First-principles data

At the r2SCAN meta-GGA level, Mn2Al5Cd7 (C2) shows a magnetic moment per atom of 0.4 μ_B/atom.

According to DFT-LDA, Hg3BiI3 (Pm) (remark: doubtful: it includes the strain energy of another functional's geometry) has a ΔEf of -0.3 eV atom⁻¹.